DFT results

isolated Au(ads) at step B (triangular microfacet) of Zn(0001) / r²SCAN+rVV10 (remark: this method missed its lab check on metal adatoms; one such structure, met by chance) / Ead from the free atom, after surface incorporation or rearrangement: -3.820 eV
single adsorbed platinum atom on (111)-oriented nickel strained 1.5% in biaxial tension / RPBE (remark: the same calculation in r2SCAN+rVV10 missed its lab check on metal adatoms; one such structure, met by chance) / Ead from the free atom, after surface incorporation or rearrangement: -4.503 eV
single Ta atom adsorbed at an A-type, square-microfaceted step of Rh(111) / DFT-PBEsol (remark: the same calculation in r2SCAN+rVV10 missed its lab check on metal adatoms; one such structure, met by chance) / Ead from the free atom, after surface incorporation or rearrangement: -10.193 eV
adsorbed Ru monomer on clean HfO2(-111) (monoclinic phase) / r²SCAN+rVV10 (remark: this method missed its lab check on metal adatoms; one such structure, met by chance) / Ead from the free atom, after surface incorporation or rearrangement: -3.305 eV
a single Zr adatom on Au(111) / r²SCAN+rVV10 (remark: this method missed its lab check on metal adatoms; one such structure, met by chance) / Ead from the free atom, after surface incorporation or rearrangement: -6.302 eV
isolated Au(ads) at step B (triangular microfacet) of Mg(0001) / r²SCAN+rVV10 (remark: this method missed its lab check on metal adatoms; one such structure, met by chance) / Ead from the free atom, after surface incorporation or rearrangement: -4.792 eV